Simulation summary

Within r2SCAN, CrAg8(001) (I4/mmm) (6.1 Å film) is found to have a vacuum work function of 4.21 eV.

Within r2SCAN, Mg4Pd5Au(110) (P4/mmm) (6.8 Å film) is found to have a vacuum work function of 4.32 eV.

Within r2SCAN, Nb8Au(110) (I4/mmm) (6.8 Å film) is found to have a vacuum work function of 4.52 eV.

A neutral Fe vacancy in a sheet of FePd2O6 (36-atom cell) was studied in r2SCAN, where its vacuum work function equals 7.46 eV.

PdAl2(110) (Fm-3m) (14.6 Å film) was studied in PBEsol, where its vacuum work function equals 4.52 eV.

Within optB88-vdW, the (11-20) surface of La2AsTe (R-3m) (11.0 Å film) is found to have a vacuum work function of 3.04 eV.

Within HSE06, Mn2FeGa(110) (F-43m) (4.0 Å film) (remark: doubtful) is found to have a vacuum work function of 4.32 eV.

V3B3C(001) (Cmcm) (4.4 Å film) was studied in PBEsol, where its vacuum work function equals 4.64 eV.

Within r2SCAN, PtPd2Cu(001) (Cmcm) (7.6 Å film) is found to have a vacuum work function of 5.25 eV.

Within HSE06, Ca8Mg2In(010) (Imm2) (8.8 Å film) is found to have a vacuum work function of 2.88 eV.

A (100) film of CaY2Zn2 (about 12 Å thick (on the ordered crystal's own axes)) was studied in HSE06, where its vacuum work function equals 3.52 eV.

Hf2ZnSi(110) (P21/m) (8.9 Å film) was studied in PBEsol, where its vacuum work function equals 4.09 eV.

Within PBEsol, the (100) surface of Fe3Co (P4/nmm) (8.4 Å film) is found to have a vacuum work function of 4.10 eV.

Within r2SCAN+SOC, LiMoOsAl(110) (F-43m) (6.4 Å film) is found to have a vacuum work function of 4.06 eV.

Within mBEEF, Ru2IrSi3(101) (P4/mmm) (11.2 Å film) is found to have a vacuum work function of 4.80 eV.

The (010) surface of V4Cr3 (Cm) (5.8 Å film) was studied in BLYP, where its vacuum work function equals 3.11 eV.

CoAg3Cu2(100) (C2/m) (12.3 Å film) was studied in PBEsol, where its vacuum work function equals 4.50 eV.

Within WC, a film, in (10-11) orientation, of LaZn2As2 (about 10 Å thick (on the ordered crystal's own axes)) is found to have a vacuum work function of 3.27 eV.

BaCuAs(100) (I41md) (8.8 Å film) was studied in optPBE-vdW, where its vacuum work function equals 3.02 eV.

Within SOGGA, a neutral S vacancy (next to 1 Ni) in a sheet of NiTa2S6 (27-atom cell) is found to have a vacuum work function of 5.30 eV.

Within PBEsol, Hf2ZnN(11-20) (R-3m) (9.6 Å film) is found to have a vacuum work function of 3.41 eV.

Within PBEsol, a film, in (001) orientation, of MoSi2 (about 8 Å thick, with Ge for the outermost Si) is found to have a vacuum work function of 4.47 eV.

The (101) surface of Ir2AuSi2 (I4/mmm) (6.9 Å film) was studied in HISS+SOC, where its vacuum work function equals 4.58 eV.

Within HSE06, IrGe2(110) (Fm-3m) (8.4 Å film) is found to have a vacuum work function of 4.77 eV.